Task: estimate the r2SCAN+rVV10 result for the reaction O-H* + B2H6 → O-B2H5* + H2 on amorphous Al2O3 with 7.2 OH per 100 Å² of surface (1.11 nm² cell) (remark: one patch of a glass that a learned potential made; other bonds change too; the slab has a lower form).
Answer: Bader charge of the reacting B atom at the transition state 2.09 e

Q: What does r2SCAN+rVV10 give for the reaction O-H* + O-BCl2* → (O)2BCl* + HCl (later ligand exchange; following O-H* + BCl3 → O-BCl2* + HCl; the grafted B is bonded to one O of the surface) on α-cristobalite SiO2(101) with 4.9 single silanols per nm² (1.63 nm² cell)?
A: The Bader charge of the reacting B atom at the transition state is 2.28 e and the Bader charge of the reacting Cl atom at the transition state is -0.68 e.